Calculated properties

| Crystal | System | Functional | Remark | Result |
|---|---|---|---|---|
| amorphous Ga-Zn-O with Ga:Zn = 1:1 | Ga atom (bonded to 5 O; 3.34 Å from the defect) at an O vacancy holding one H (charge +1; as H on metal; the missing O was bonded to 2 Ga and 1 Zn; nearest metals Ga at 1.6 Å, Ga at 2.0 Å, Zn at 2.5 Å, Zn at 3.1 Å and Zn at 3.3 Å) | r²SCAN | such values missed their lab check; a learned potential made the glass | quadrupole coupling C_Q of ⁷¹Ga -22.3 MHz; field-gradient asymmetry η 0.47 |
| amorphous Ga-Zn-O with Ga:Zn = 2:1 | Ga atom (bonded to 4 O; 3.29 Å from the defect) at an O vacancy holding two H (charge +2; as one H on metal and a hydroxyl; the missing O was bonded to 2 Ga and 1 Zn; nearest metals Zn at 1.7 Å, Ga at 1.8 Å, Ga at 3.1 Å, Ga at 3.3 Å and Ga at 3.3 Å) | HSE06 on r²SCAN geometries | such values missed their lab check; a learned potential made the glass; includes a lasting rearrangement of the glass | quadrupole coupling C_Q of ⁷¹Ga 20.3 MHz |
| Ga2O3 in the amorphous state | Ga atom (bonded to 5 O at 1.85 to 2.01 Å), pristine, quenched model 6 | LAK on r²SCAN geometries | such values missed their lab check; a learned potential made the glass | quadrupole coupling C_Q of ⁷¹Ga -18.1 MHz |
| amorphous Ga-Zn-O with Ga:Zn = 5:1 | Ga atom (with a share of the trapped electrons; neighbours O at 1.86, 1.90 and 1.91 Å; nearest metal Ga at 2.61 Å; 3.68 Å from the defect) at interstitial H (charge -1; as a hydroxyl; nearest metals Ga at 2.4 Å, Ga at 2.6 Å, Zn at 2.7 Å, Ga at 3.0 Å and Ga at 3.2 Å) | HSE06 on r²SCAN geometries | such values missed their lab check; a learned potential made the glass; metals trap two of the electrons; includes a lasting rearrangement of the glass | quadrupole coupling C_Q of ⁷¹Ga -25.1 MHz; field-gradient asymmetry η 0.36 |
| amorphous In-Ga-O with In:Ga = 1:5 | Ga atom (bonded to 4 O; 1.70 Å from the defect) at an O vacancy (charge +2; the missing O was bonded to 3 Ga; nearest metals Ga at 1.7 Å, Ga at 2.1 Å, Ga at 2.2 Å, Ga at 2.5 Å and Ga at 3.3 Å) | r²SCAN | such values missed their lab check; a learned potential made the glass; the sign means little, as η is near 1 | quadrupole coupling C_Q of ⁷¹Ga 13.0 MHz; field-gradient asymmetry η 0.99 |
| InGaZnO4 in the amorphous state | Ga atom (bonded to 5 O; 3.29 Å from the defect) at an O vacancy with one H 2.1 Å away (charge -1; as H on metal; the missing O was bonded to 1 Ga and 2 Zn; the metals nearest to the vacant site are Zn at 1.4 Å, Ga at 1.6 Å, Zn at 2.8 Å, Zn at 3.4 Å and Zn at 3.6 Å) | r²SCAN | such values missed their lab check; a learned potential made the glass; metals trap two of the electrons, and in HSE06 such forms are almost never as stable as charge +1 | quadrupole coupling C_Q of ⁷¹Ga -16.7 MHz; field-gradient asymmetry η 0.09 |
| amorphous In-Ga-O with In:Ga = 1:2 | Ga atom (bonded to 4 O at 1.78 to 1.84 Å), pristine, quenched model 3 | LAK on r²SCAN geometries | such values missed their lab check; a learned potential made the glass | quadrupole coupling C_Q of ⁷¹Ga -18.4 MHz |
| amorphous In-Ga-Zn-O (In:Ga:Zn = 1:4:1) | Ga atom (bonded to 4 O; 3.47 Å from the defect) at an O vacancy holding one H (charge +1; as H on metal; the missing O was bonded to 3 Ga; nearest metals Ga at 1.8 Å, Ga at 2.0 Å, Ga at 2.5 Å, Ga at 3.4 Å and In at 3.6 Å) | HSE06 on r²SCAN geometries | such values missed their lab check; a learned potential made the glass | quadrupole coupling C_Q of ⁷¹Ga -23.3 MHz |
| amorphous In-Ga-Zn oxide (In:Ga:Zn = 3:2:1) | Ga atom (bonded to 4 O; 3.72 Å from the defect) at interstitial H (charge -1; as a hydroxyl; nearest metals Ga at 2.3 Å, Zn at 2.6 Å, In at 2.7 Å, Ga at 2.7 Å and Ga at 3.0 Å) | HSE06 on r²SCAN geometries | such values missed their lab check; a learned potential made the glass; it may ionize in a larger cell; metals trap two of the electrons, and in HSE06 such forms are almost never as stable as charge +1 | quadrupole coupling C_Q of ⁷¹Ga 24.5 MHz |
| amorphous In-Ga oxide (In:Ga = 1:1) | Ga atom (bonded to 4 O at 1.85 to 1.90 Å) (the lower in coupling of 2 such), defect-free, quenched sample 7 | r²SCAN with semicore states | such values missed their lab check; a learned potential made the glass | quadrupole coupling C_Q of ⁷¹Ga 14.0 MHz |
| amorphous In-Ga-Zn-O (In:Ga:Zn = 2:1:2) | Ga atom (bonded to 5 O at 1.86 to 2.07 Å), pristine, quenched model 5 | LAK on r²SCAN geometries | such values missed their lab check; a learned potential made the glass | quadrupole coupling C_Q of ⁷¹Ga -9.8 MHz |
| amorphous In-Ga-Zn-O (In:Ga:Zn = 1:3:2) | Ga atom (bonded to 5 O; to 4 O without the defect; 3.92 Å from the defect) at an O vacancy with one H 2.1 Å away (charge -1; as H on metal; the missing O was bonded to 1 In, 1 Ga and 1 Zn; the metals nearest to the vacant site are Zn at 1.5 Å, Ga at 1.6 Å, In at 2.4 Å, Ga at 3.1 Å and Zn at 3.3 Å) | r²SCAN | such values missed their lab check; a learned potential made the glass; the structure isn't a minimum in HSE06; metals trap two of the electrons, and in HSE06 such forms are almost never as stable as charge +1; the sign means little, as η is near 1 | quadrupole coupling C_Q of ⁷¹Ga 8.9 MHz; field-gradient asymmetry η 0.91 |
| amorphous In-Ga-Zn oxide (In:Ga:Zn = 3:1:1) | Ga atom (bonded to 4 O; 2.88 Å from the defect) at interstitial H (charge -1; as a hydroxyl; nearest metals Ga at 2.4 Å, In at 2.5 Å, In at 2.6 Å, Ga at 2.9 Å and In at 3.1 Å) | HSE06 on r²SCAN geometries | such values missed their lab check; a learned potential made the glass; it may ionize in a larger cell; metals trap two of the electrons, and in HSE06 such forms are almost never as stable as charge +1; includes a lasting rearrangement of the glass | quadrupole coupling C_Q of ⁷¹Ga -19.5 MHz |
| amorphous In-Ga-Zn oxide (In:Ga:Zn = 2:3:1) | Ga atom (neighbours O at 1.80, 1.81, 1.89 and 1.90 Å; nearest metal Ga at 3.02 Å; 3.24 Å from the defect) at interstitial H (charge +1; as a hydroxyl; nearest metals Ga at 2.6 Å, In at 2.7 Å, In at 2.7 Å, Zn at 3.2 Å and Ga at 3.2 Å) | HSE06 on r²SCAN geometries | such values missed their lab check; a learned potential made the glass; includes a lasting rearrangement of the glass | quadrupole coupling C_Q of ⁷¹Ga 23.6 MHz; field-gradient asymmetry η 0.67 |
| amorphous In-Ga-Zn-O (In:Ga:Zn = 1:2:1) | Ga atom (bonded to 4 O at 1.83 to 1.85 Å), pristine, quenched model 5 | LAK on r²SCAN geometries | such values missed their lab check; a learned potential made the glass; the sign means little, as η is near 1 | quadrupole coupling C_Q of ⁷¹Ga 11.8 MHz |